At the r²SCAN level, interstitial Br in Sr3W2O9 [C2/c] shows a volume that one added Br atom takes up of 121.4 Å³ and a change of the cell's net moment with one Br atom added of 1 μB. At the r²SCAN level, a bromine interstitial (Br_i) in Mn2Fe7 [P-3m1, No. 164] shows a volume that one added Br atom takes up of 23.8 Å³ and a change of the cell's net moment with one Br atom added of 1.43 μB. According to r²SCAN, a bromine interstitial (Br_i) in Ti8GaC4 [I4/m, No. 87] has a volume that one added Br atom takes up of 24.7 Å³ and a change of the cell's net moment with one Br atom added of 0.00 μB. At the r²SCAN level, interstitial Br in Hf3ZrN4 [P63/mmc] (remark: with one N atom pushed out of its site) shows a volume that one added Br atom takes up of 27.6 Å³. According to r²SCAN, a bromine interstitial (Br_i) in Ta3SiC2 [P63/mmc, No. 194] has a volume that one added Br atom takes up of 14.9 Å³ and a change of the cell's net moment with one Br atom added of 0.00 μB. According to r²SCAN, a bromine interstitial (Br_i) in Fe2CoSn [F-43m, No. 216] has a volume that one added Br atom takes up of 37.7 Å³ and a change of the cell's net moment with one Br atom added of 4 μB. According to r2SCAN+rVV10, a bromine interstitial (Br_i) in Hg2BeTe3 [Cmc21, No. 36] has a volume that one added Br atom takes up of 36.2 Å³ and a change of the cell's net moment with one Br atom added of 0.00 μB. According to r²SCAN, interstitial Br in Zr4MoC5 [R-3m] (remark: with one C atom pushed out of its site) has a volume that one added Br atom takes up of 35.2 Å³.